With HSE06 hybrid DFT, we obtain for Li1 Na5 O6 (R3m) a calculated least direct gap of 3.42 eV.

Experiment gives Fe1 Lu1 O3 (orthoferrite, Pnma) a saturation moment per atom of 0.0108 μB (in a saturating field, weak ferromagnetic moment of canted antiferromagnet). Calculations on Fe1 Lu1 O3 (R3c) with r2SCAN+U yield a net moment of 0.00 μB/atom.

With r2SCAN+rVV10, we obtain for Cl1 Pd2 Se3 (P-1) a volume of 22.1 Å³/atom.

Calculations on Al1 H6 O12 U3 (R-3) with r2SCAN+U yield a volume of 11.9 Å³/atom.

Calculations on Br1 C4 Nd1 Se1 (Pm) with r2SCAN+rVV10 yield an energy of formation of -0.87 eV/atom.

Calculations on Ga1 Li3 P2 (Cmce) with r2SCANh yield an energy of formation of -0.77 eV/atom.

Calculations on Ba1 Ca2 P2 (I4/mmm) with r2SCAN meta-GGA yield an energy of formation of -1.15 eV/atom.

With r2SCAN meta-GGA, we obtain for As3 Fe5 La1 (P21/m) an energy of formation of -0.36 eV/atom.

With r2SCAN meta-GGA, we obtain for Fe1 H6 Li1 Y1 (F-43m) an energy of formation of -0.54 eV/atom.

With r2SCAN meta-GGA, we obtain for O8 Ti5 (F-43m) a volume of 11.6 Å³/atom.

Calculations on Fe3 Ge1 Hf2 (P63/mmc) with r2SCAN meta-GGA yield an energy of formation of -0.40 eV/atom.

With r2SCAN+rVV10, we obtain for Cs2 Si1 Te3 (C2/m) a bulk modulus of 12 GPa.